Calculated properties

low-density amorphous InGaZnO4 (mass density 5.24 g/cm³) containing an H_i defect (168-atom sample no. 1) was studied in HISS + transition-state theory with r2SCAN prefactors (remark: a learned potential made the glass; the activation energy is too high, to judge by measurements), where its base-10 logarithm of the defect diffusivity in cm²/s at 100 °C, Fermi energy at the conduction band edge, with trapping at charge -1 equals -26.1, its base-10 logarithm of the defect diffusivity in cm²/s at 200 °C, Fermi energy at the conduction band edge, with trapping at charge -1 equals -20.6, its base-10 logarithm of the defect diffusivity in cm²/s at 300 °C, Fermi energy at the conduction band edge, with trapping at charge -1 equals -17.1 and its base-10 logarithm of the defect diffusivity in cm²/s at 400 °C, Fermi energy at the conduction band edge, with trapping at charge -1 equals -14.6.
oxygen vacancy (V_O) in amorphous indium gallium oxide with In:Ga = 1:5 (180-atom sample no. 6) was studied in HSE06 + transition-state theory with r2SCAN prefactors (remark: a learned potential made the glass; not checked against measurements; corrected for the glass's own relaxation), where its lg(D / cm² s⁻¹) at 100 °C for q = +2 equals -27.2, its lg(D / cm² s⁻¹) at 200 °C for q = +2 equals -21.6, its lg(D / cm² s⁻¹) at 300 °C for q = +2 equals -18.0 and its lg(D / cm² s⁻¹) at 400 °C for q = +2 equals -15.4.
Within DD-PBE0 + transition-state theory with r2SCAN prefactors, interstitial H in amorphous Ga-Zn-O with an Ga/Zn atomic ratio of 2/1 (168-atom sample no. 7) (remark: a learned potential made the glass; the activation energy is too high, to judge by measurements) is found to have a base-10 logarithm of the defect diffusivity in cm²/s at 100 °C, Fermi energy at the conduction band edge, with trapping at charge -1 of -27.7, a base-10 logarithm of the defect diffusivity in cm²/s at 200 °C, Fermi energy at the conduction band edge, with trapping at charge -1 of -22.3, a base-10 logarithm of the defect diffusivity in cm²/s at 300 °C, Fermi energy at the conduction band edge, with trapping at charge -1 of -18.6 and a base-10 logarithm of the defect diffusivity in cm²/s at 400 °C, Fermi energy at the conduction band edge, with trapping at charge -1 of -16.0.
a-Ga2O3:H_i (180-atom sample no. 5) was studied in HISS + transition-state theory with r2SCAN prefactors (remark: a learned potential made the glass; the activation energy is too high, to judge by measurements), where its base-10 logarithm of the defect diffusivity in cm²/s at 100 °C, Fermi energy at the conduction band edge, with trapping at charge -1 equals -36.2, its base-10 logarithm of the defect diffusivity in cm²/s at 200 °C, Fermi energy at the conduction band edge, with trapping at charge -1 equals -28.9, its base-10 logarithm of the defect diffusivity in cm²/s at 300 °C, Fermi energy at the conduction band edge, with trapping at charge -1 equals -24.0 and its base-10 logarithm of the defect diffusivity in cm²/s at 400 °C, Fermi energy at the conduction band edge, with trapping at charge -1 equals -20.6.